HSE06+D3 gives Ag2ZnSiTe4 in I-4 a computed E_g (direct) of 1.73 eV, a computed band gap including spin-orbit coupling of 1.52 eV, a ρ_calc of 5.98 g cm⁻³ and a ΔE vs. competing phases of 5 meV atom⁻¹.